Simulation summary

Pt2Te3(0001)/Cs2ZrCl6(110), fit 2 | r²SCAN+rVV10 | shortest nearest-neighbour distance across the interface: 3.50 Å | dipole potential step across the interface: 0.106 eV